Calculated properties

Formula & Space group & System & Functional & Result \\
\hline
Ge & Fd-3m & under a constant hydrostatic pressure of 4 GPa, in tension along [111], other stresses relaxed, stress and strain counted from the hydrostatic state & DFT (r2SCAN) & strain enthalpy at 1% tensile strain 1.2 meV per atom; strain enthalpy at 2.5% tensile strain 7.1 meV per atom; strain enthalpy at 5% tensile strain 27.7 meV per atom; strain enthalpy at 7.5% tensile strain 60.0 meV per atom; strain enthalpy at 10% tensile strain 102.2 meV per atom; strain enthalpy at 12.5% tensile strain 152.2 meV per atom \\
TaN & P-6m2 & WC-type structure, under a constant hydrostatic pressure of 4 GPa, in shear on (0001) along [1-100], other stresses relaxed, stress and strain counted from the hydrostatic state & DFT (r2SCAN) & enthalpy per atom relative to the unsheared state at a shear strain of 17.5% 222.5 meV per atom; enthalpy per atom relative to the unsheared state at a shear strain of 19.2% 255.4 meV per atom; enthalpy per atom relative to the unsheared state at a shear strain of 21% 286.6 meV per atom \\